DFT results

With WC, we obtain for Ir substituting for Mo (site 2 of 2) in α-NiMoO4 (C2/m) (1 in 4) (remark: doubtful: the moment doesn't fit the electron count, so bands are partly filled on this k-mesh) a total magnetic moment per cell of 7.667 μ_B and a largest atomic spin magnetic moment of 1.496 μ_B.